With r2SCAN, we obtain for the V_Si–H complex in NiSi2 (Fm-3m) (H next to 1 Ni and 1 Si, including the vacancy's formation, H taken from H2 gas, removed Si referred to the pure element) (remark: not checked against measurements) a dissolution energy neglecting zero-point vibrations of 0.75 eV and a zero-point-corrected energy of solution ΔE_sol of 0.80 eV.
Calculations on an extra W atom in amorphous Ru46W28N26 (relaxed from the largest voids, mean over sites) with RPBE on r2SCAN geometries (remark: not checked against measurements; a learned potential made the glass) yield an E_sol (ref. bulk W) of 0.50 eV.
Calculations on an added Zn atom in a-Y2O3 (charge +2, Fermi level at mid-gap, mean over cells' lowest sites) with r2SCAN+rVV10 on r2SCAN geometries (remark: not checked against measurements; a learned potential made the glass; the glass settled further in some cells) yield an E_sol (ref. bulk Zn) of -0.95 eV and a solution energy relative to a free Zn atom of -2.63 eV.
With RPBE on r2SCAN geometries, we obtain for the gold interstitial (Au_i) in Ta2AlC (P6_3/mmc) (remark: not checked against measurements) a dissolution energy of Au, referenced to bulk Au of 1.37 eV.
Calculations on a silver substitutional on titanium (Ag_Ti) in TiTaN2 (I4_1/amd) (an ordered alloy) with RPBE on r2SCAN geometries (remark: not checked against measurements) yield a solution energy of Ag relative to bulk Ag and bulk Ti of 5.39 eV.
With optB86b-vdW on r2SCAN geometries, we obtain for a substitutional copper impurity (Cu_Al) in Al (Fm-3m) (remark: not checked against measurements) a dissolution energy of Cu, referenced to bulk Cu of -0.18 eV.
Calculations on a calcium substitutional on niobium (Ca_Nb) in NbC (Fm-3m) with r2SCAN (remark: not checked against measurements) yield a solution energy of Ca relative to bulk Ca and bulk Nb of 2.01 eV.
With PBEsol on r2SCAN geometries, we obtain for an iron substitutional on tantalum (Fe_Ta) in TaC (Fm-3m) (rich limits set by the pure elements or spontaneous vacancies, ignoring other compounds) (remark: not checked against measurements) a defect formation energy of dissolved Fe, Ta-rich chemical potentials, bulk Fe reference of 2.21 eV and a defect formation energy of dissolved Fe, C-rich chemical potentials, bulk Fe reference of 1.78 eV.